Simulation summary

| crystal | space group | theory | density of states within about 0.4 eV of the Fermi level [states/eV per atom] |
|---|---|---|---|
| FeRuNaP2 | C2, monoclinic | v2-sregTM | 0.520 |